Computed values

HSE06 predicts that a (11-20)-oriented surface of Cd3ZnS4 [R3m, no. 160] (d_slab = 8.1 Å) has a calculated smallest direct gap of 2.800 eV. mTASK gives the Au_{Fe} defect in iron monoboride [Cmcm, no. 63] (1-in-12 replacement) an electronic density of states near the Fermi level (within about 0.4 eV) of 0.416 states/eV per atom, a spin polarisation in the vicinity of the Fermi level of -36.63 %, a total spin moment per cell of 24.37 μB and a largest local spin magnetic moment μ_spin of 2.565 μB. r²SCAN+SOC predicts that a (0001)-oriented surface of YPt2Pd3 [R-3m, no. 166] (d_slab = 14.0 Å) has a work function of 4.20 eV. HSE12s gives a (0 1 0)-oriented surface of NaSnF2Br [P2_1/m, no. 11] (d_slab = 4.0 Å) a calculated E_g of 4.96 eV.